crystal, symmetry, case, functional, remark, result
the reaction iPr-amd* → CH3CH(CH3)NCCH3* + CH3CH(CH3)N* on Co/Si-terminated CoSi2(110), -, "iPr-amd: N,N'-diisopropylacetamidinate", optB88-vdW//rev-vdW-DF2, the same calculation in rev-vdW-DF2 missed its lab check, "ETS − EIS, with the adsorbed reactant as initial state 0.71 eV"
"diamond(100)-(2×1), with one H on each dimer atom", -, "recoil ejection of H from the surface, kick along the outward normal to the H atom, which has 1 H-C bond to the surface and is outermost, 1.01 nm² cell at 0 K", r²SCAN, Bader's method divides the host's own bonds unreliably, average net atomic charge (Bader) per C atom bonded to it before the recoil is applied 0.02 e
anatase TiO2, -, "Y_{Ti}-Y_{Ti} complex, charge -1, spin 1/2, about C1 symmetry, nucleus: Ti with 6 O at 1.84 to 2.05 Å, 2.05 Å from the atom with the most spin", DD-PBE0 on HSE06 geometries, -, ⁴⁷Ti isotropic hyperfine coupling constant 3.25 MHz; ⁴⁷Ti anisotropic hyperfine coupling b (A∥ = a + 2b) -0.19 MHz; CQ(⁴⁷Ti) 25.7 MHz; site spin magnetisation (Voronoi-cell integration) -0.026 electrons
gas-phase ligand exchange between MoO2(CH3)Cl and Al(CH3)3 to form MoO2(CH3)2 and Al(CH3)2Cl, -, -, transition-state theory with Eckart tunneling on r2SCAN-D4//ωB97X-D3(BJ), "not checked against measurements; part of the path wasn't followed, so the barrier may be higher; overstated, as the saddle lies below the reactants", log₁₀[k∞(100 °C)/(cm³ molec⁻¹ s⁻¹)] -10.4; log₁₀[k∞(200 °C)/(cm³ molec⁻¹ s⁻¹)] -11.4; log₁₀[k∞(300 °C)/(cm³ molec⁻¹ s⁻¹)] -12.0; log₁₀[k∞(400 °C)/(cm³ molec⁻¹ s⁻¹)] -12.4
TiN, Fm-3m, "free-standing 1.6 nm diameter [100] nanowire, 90 atoms per repeat, as Ti45N45", r²SCAN, -, "g(EF), electronic density of states per atom at the Fermi level 0.479 states/(eV atom)"
α-Ga2O3 (R-3c) with W on 1.56% of the Ga sites (6.5×10²⁰ cm⁻³), -, "periodic array of neutral dopants, at the undoped r2SCAN lattice, no spin-orbit coupling", LAK on r2SCAN geometries, not checked against measurements, "band centre of the minority-spin W d states in the conduction band above the VBM 6.73 eV; minimum energy of the minority-spin W d band within the conduction band, measured from the valence-band edge 6.54 eV; top of the minority-spin W d level in the conduction band above the valence band edge 6.95 eV; filling fraction of the minority-spin W d level resonant with the conduction band 0.0 %; share on W of the minority-spin W d level in the conduction band 55 %"
α-quartz SiO2, P3221, "C on O's site next to a vacancy of O, net spin 1 μB at charge +1 and 2 μB at charge 0", DD-r2SCAN, "the spin is unsure; a lower electronic state was found; the carrier changes its orbital on the way; such barriers missed their lab check, and real ones can be far lower", "Marcus electron-capture barrier, q = +1 0.58 eV; Marcus-theory energy barrier to hole capture, initial charge 0 0.64 eV"
alpha-Bi2Te3, -, "Sn_{Te}, on the 6c site with 3 Bi + 2 Te neighbours at a mean 3.36 Å", HSE, a lower state may be missing; a further charge may be stable; a charge may not be stable; this method missed its lab check, highest stable charge state 4 e
"amorphous multicomponent oxide with In, Ga and Zn cations in a mole ratio of 2:1:3", -, "O atom (bonded to 2 In, 1 Ga and 1 Zn; 3.99 Å from the defect) at interstitial H (charge -1; as a hydroxyl; nearest metals Zn at 2.2 Å, In at 2.4 Å, In at 2.6 Å, Zn at 2.7 Å and Zn at 2.8 Å)", HSE06 on r2SCAN geometries, "such values missed their lab check; a learned potential made the glass; it may ionize in a larger cell; metals trap two of the electrons, and in HSE06 such forms are almost never as stable as charge +1", ¹⁷O quadrupole coupling constant (C_Q) 2.63 MHz
"tetragonal SrTiO3(001) in a reconstructed, hydroxylated SrO-terminated form with OH shared between two Sr and lattice OH, after Cl substitution of 3.3 OH nm⁻²", -, 1.21 nm² cell, r2SCAN+rVV10, -, "nbb,broken per simulation cell 0"
sinoite (Si2N2O), -, "Al_{Si}-P_{Si} complex, charge +1, spin 1/2, about C1 symmetry, nucleus: Si with 1 O at 1.61 Å and 3 N at 1.70 to 1.77 Å, 1.77 Å from the atom with the most spin", r2SCAN on HSE06 geometries, the isotropic part lacks core polarization, ²⁹Si a_iso 24.4 MHz; ²⁹Si anisotropic HFCC A_aniso (A∥ = A_iso + 2A_aniso) -0.31 MHz
the gas-phase abstraction Cu(hfac)(vtms) + CH3 → Cu(Si(CH2)(CH3)2(CHCH2))(hfac) + CH4, -, "hfac: hexafluoroacetylacetonate, vtms: vinyltrimethylsilane, SiC5H12", ωB97M-V//ωB97X-D3(BJ), this method missed its lab check on transition metals' reaction enthalpies, "ΔH of reaction at 298 K -14.7 kJ mol⁻¹; ΔrG(100 °C, 1 bar) -13.7 kJ mol⁻¹; ΔrG(200 °C, 1 bar) -13.3 kJ mol⁻¹; ΔrG(300 °C, 1 bar) -12.7 kJ mol⁻¹; ΔrG(400 °C, 1 bar) -12.0 kJ mol⁻¹"
the reaction CH2CHCH2* + O* → CH2CCH2* + OH* on Pt(111), -, -, harmonic transition-state theory on r2SCAN+rVV10//rev-vdW-DF2, the same calculation in rev-vdW-DF2 missed its lab check on barriers, "log10 of the forward rate constant in site⁻¹ s⁻¹ at 200 °C and unit coverages -3.5; log10 of the forward rate constant in site⁻¹ s⁻¹ at 300 °C and unit coverages -0.6; log10 of the forward rate constant in site⁻¹ s⁻¹ at 400 °C and unit coverages 1.5; log10(k_rev/s⁻¹) at 300 °C, per site at unit coverages 0.5"
Ti at the coincidence boundary between Rh (111) and hexagonal wurtzite AlN (000-1) terminated by N, -, "one solute atom per 0.75 nm², matched at 4:3 surface cells, rotated by 30°, AlN strained by -0.1% and -0.1%", r²SCAN, "not checked against measurements; an idealized interface, with no sites tried inside the AlN", "free-surface segregation energy in rhodium, solute on the Rh fracture surface, referenced to a bulk substitutional site (negative if bound) -0.42 eV"
freestanding polar orthorhombic (Pmn2_1) HfO2 (100) slab with 8 cation layers, -, "indexed on a 3.4 × 5.1 × 3.8 Å cell, with 3 H2O taken up on each face per 39 Å² cell", r2SCAN+rVV10, not checked against measurements, "energy with respect to the bulk monoclinic (P21/c) phase and isolated H2O at 0 K 95.4 meV per cation; polymorph energy of the bulk from which the slab was cut, measured from the monoclinic (P21/c) bulk 109.9 meV per cation"
NbAl3, #139, "B at a vacancy trap on the Nb sublattice, B next to 4 Al and 1 Nb, including the vacancy's formation, B taken from α-rhombohedral B, removed Nb referred to the pure element", r2SCAN+rVV10 on rescaled r2SCAN geometries, not checked against measurements; a site further from the vacancy may bind it more, solution energy without ZPE correction 4.73 eV
formation of Si(OH)4 and GeH(GeH3)3 from H2O and Si(OH)3(Ge(GeH3)3) in an aqueous medium, -, "undissociated molecules at 1 mol/L in pure water, no explicit solvent", ωB97M-V/C-PCM//B3LYP-D4, checked against only a few measurements, ΔG at 25 °C -108.0 kJ mol⁻¹
first transition state for breaking the Si-N bond between Si(NH2)2(OH) and N(SiH3)2 (SiN cluster model) by HF together with HCl in aqueous solution, -, "3 further explicit waters, etchant at 1 mol/L, its parts already together, associative path; at this point: Si-F forms and H transfer", ωB97M-V/SMD//B3LYP-D4, -, "Wiberg bond index of the Si–N bond to the leaving group 0.76; central Si atomic charge (IAO) 1.79 e; leaving N atom charge (IAO) -1.33 e; WBI(Si–F, forming) 0.16"
"β-Si3N4(0001) (NH2: 6.0 nm⁻², NH: 6.0 nm⁻²)", -, "band of the C-C stretch of CH bonded to two C and Hf (the lower in wavenumber of 2 such; one mode per cell) at the reacting site after the step N-H* + HfCp(NMe2)3 → N-Hf(C5H5)(NMe2)2* + HNMe2, 1.5 nm² cell", GGA-PBEsol, such values missed their lab check in r2SCAN+rVV10; the product may have lower forms, harmonic vibrational frequency 1139 cm⁻¹
Si dangling bond back-bonded to two Si and one O near the Al2O3/Si(001) interface, -, "0.6 Å into the Si from interface 1, the upper (001) face of Si against Al2O3, total charge 0, reaction: Si-H → bare Si + H on a nearby anion", HISS, one path at one site in one model; the products have a lower arrangement; the same calculation in HSE06 missed its lab check, reverse barrier 0.26 eV; total-energy change from initial to final state 1.93 eV
amorphous Ga-Zn-O with Ga:Zn = 1:1, -, "H atom (neighbours Ga at 1.60 Å (which has 4 O), Zn at 1.84 Å (3 O); nearest O at 2.80 and 2.81 Å) at an O vacancy holding one H (charge +1; as H on metal; the missing O was bonded to 2 Ga and 1 Zn; nearest metals Ga at 1.8 Å, Zn at 2.0 Å, Ga at 3.1 Å, Ga at 3.5 Å and Zn at 3.6 Å)", HSE06 on r2SCAN geometries, "such values missed their lab check, which had only other elements; a learned potential made the glass", electric quadrupole coupling constant C_Q of the ²H nucleus 0.089 MHz; electric field gradient asymmetry parameter 0.10
bare (110)-oriented Mo, -, "band of the rock of CH3 bonded to N (the highest in wavenumber of 4 such; one mode per cell) at the reacting site before the step NMe2* → MeN=CH2* + H* (earlier: NMe2 is adsorbed alone), 1.1 nm² cell", GGA-PBEsol, not checked against measurements, infrared band strength per cell for out-of-plane polarisation 5.9 km/mol
NbC, #225, Ga_{Nb}, RPBE on r2SCAN geometries, not checked against measurements; the ideal crystal is unstable in this method, heat of solution of gallium (references: bulk Ga and bulk Nb) 3.95 eV
"(111) surface of aluminum, initially bare, with 3.6 hydrogen atoms added per square nanometer", -, "recoil ejection of AlH from the surface, kick along the outward normal to the group AlH as a whole, which has 6 Al-Al bonds to the surface and whose Al lies 1.61 Å below the highest atom, 0.83 nm² cell at 0 K, one trajectory after a recoil of 3.645 eV", r2SCAN molecular dynamics, -, sum of the sphere-projected local magnetic moments on the AlH at 10.19 fs 0.00 μ_B; sum of the sphere-projected local magnetic moments on the AlH at 21.2 fs 0.00 μ_B; sum of the sphere-projected local magnetic moments on the AlH at 33.24 fs 0.00 μ_B; sum of the sphere-projected local magnetic moments on the AlH at 46.35 fs 0.00 μ_B; sum of the sphere-projected local magnetic moments on the AlH at 61.75 fs 0.00 μ_B; sum of the sphere-projected local magnetic moments on the AlH at 85.95 fs 0.00 μ_B
Cu(acac)2 adsorbed on Al/Cu-terminated θ-CuAl2(101), -, acac: acetylacetonate, rev-vdW-DF2, "some starts fell apart, so it may be short-lived", d(Cu–C) in the adsorbate 2.37 Å
(110) NiF2, -, "top Ni atom (originally bonded to 5 F) carrying 1 py (py = pyridine), 1.20 nm² cell", r2SCAN+rVV10, -, "QTAIM charge of the Ni atom 1.43 e; summed ligand Bader charge 0.16 e; Δz(Ni), outward positive 0.16 Å; shortest Ni–surface bond length 2.02 Å; remaining surface coordination of the Ni atom, ligands excluded 5"
"reaction Si(CH2CH2CF3)(CH3)2-OSiH3 + OH⁻ (aqueous Si–O cleavage, cluster model for silylated oxides or low-k films)", -, "3 further explicit waters, etchant at 1 mol/L, associative path", LC-ωPBE-D3(BJ)/SMD//B3LYP-D4, this method missed its lab check, largest free energy barrier at 25 °C measured from the reactants or any preceding minimum 80.0 kJ mol⁻¹; common logarithm of the transition-state theory (TST) rate per bond per second in 1 molar etchant at 25 °C -1.2
zincblende GaAs, #216, "Hf_{Ga}, in its lowest form at each charge", r²SCAN, one charge would lose its carrier to a band, (+/0) level relative to the valence band maximum 1.08 eV; rate of change with pressure of ET − EV for the (+1/0) level -7 meV/GPa; pressure coefficient of the depth of the (+1/0) charge transition level below the conduction band edge 118 meV/GPa
outward diffusion of F at the Si/Ti-terminated TiSi(210) surface, -, "axes b < c < a, the most weakly bound atom of an adsorbed layer of 10.3 F atoms/nm² (10 per cell), with the others left on the surface, from its most stable site up to 2.15 Å deep to that on the surface", r2SCAN+rVV10 on rescaled rev-vdW-DF2 geometries, "not checked against measurements; metastable, as a structure with a displaced host atom lies over 1 eV lower; not the effective barrier, as the route passes a lower minimum that would trap the atom", "saddle-point energy relative to the initial site, ZPE not included 0.10 eV"
SiH2Cl2 adsorbed on Ru/Si-terminated CsCl-type RuSi(110) precovered with 3.1 PF3 per nm², -, 0.97 nm² cell, rev-vdW-DF2, it may split as it lands, "shortest interfacial Si–Ru bond, adsorbate Si to surface Ru 2.37 Å; shortest interfacial H–Ru bond, adsorbate H to surface Ru 1.66 Å; d(Cl–Si) in the adsorbate 2.07 Å; max. Si-H bond length (adsorbate) 1.87 Å"
amorphous Al2O3 with 7.2 OH per nm², -, "N atom (in C12H33N4Zr; bonded to 2 C and Zr; one of 3 alike) of reacted Zr(NEtMe)4 (turned into C12H33N4Zr (with H from the slab, on O)), coverage 0.45 per nm²", r2SCAN ΔSCF on r2SCAN+rVV10 geometries, "not checked against measurements; one small patch, and a learned potential made the glass; the surface is metastable, as it has a lower form; other products may be lower", N 1s binding energy shift relative to N bonded to 2 C and Zr in gas-phase TEMAZ 0.22 eV; initial-state part of the N 1s shift (relative to N bonded to 2 C and Zr in gaseous Zr(NEtMe)4) 0.83 eV; final-state (screening) part of the N 1s shift (relative to N bonded to 2 C and Zr in gaseous Zr(NEtMe)4) -0.61 eV
amorphous Ga-Zn-O with Ga:Zn = 2:1, -, "O atom (bonded to 2 Ga and 1 Zn; 2.66 Å from the defect) at interstitial H (charge -1; as a hydroxyl; nearest metals Ga at 2.4 Å, Ga at 2.6 Å, Ga at 2.8 Å, Ga at 2.9 Å and Ga at 3.1 Å)", HSE06 on r2SCAN geometries, such values missed their lab check; a learned potential made the glass; metals trap two of the electrons, ¹⁷O quadrupole coupling constant (C_Q) 5.68 MHz